First-principles data

When the reaction MoCl5 → MoCl4* + Cl* at a full inhibitor layer of (3-aminopropyl)triethoxysilane (bound by APTES → SiC7H18NO2* + C2H5O*; 1.3 per nm²), less one molecule per cell, on clean tungsten (110) surface (cell footprint 1.48 nm²) is calculated with r²SCAN+rVV10, the Bader charge on the reacting Mo atom in the transition state is 1.05 e and the Bader charge on the reacting Cl atom in the transition state is -0.63 e.